{"compound": "CoSi2(110)/Si(110) interface with Ge substituted for Si", "system": "0.8×10¹⁴ cm⁻²", "method": "r2SCAN", "remark": "the contact is strongly strained; an idealized interface; this method failed its lab check", "interface segregation energy E_seg with respect to bulk Si [eV]": -0.01, "ΔE_seg (CoSi2 bulk → interface) [eV]": -0.67}
{"compound": "gallium (010) deposited on zirconium carbide (001)", "method": "r2SCAN+rVV10", "work of separation W_sep [J/m²]": 2.16, "Wad (capped at 2γ_metal) [J/m²]": 2.16, "interlayer distance at the interface [Å]": 2.07}
{"compound": "NiZn/β-Ga2O3 (001)", "method": "r2SCAN with HSE06 band edges", "remark": "this method failed its lab check", "n-type SBH [eV]": 1.14, "p-type SBH [eV]": 3.05}
{"compound": "erbium/zinc sulfide (001)", "method": "r2SCAN", "specific interface energy γi [J/m²]": -3.79}